Simulation summary

Calculations on the reaction O-H* + Ru(PhEt)(Et-chd) → O-Ru(Et-chd)(PhEt·H)* (Ru(PhEt)(Et-chd) = (1-ethyl-1,4-cyclohexadiene)(ethylbenzene)ruthenium) on amorphous InGaZnO4 with 6.9 OH per nm² (1.16 nm² cell) with rev-vdW-DF2//r²SCAN+rVV10 (remark: not checked against measurements; one patch of a glass that a learned potential made; the slab has a lower form) yield a reaction energy (from the separated reactants to the adsorbed products) of -0.34 eV.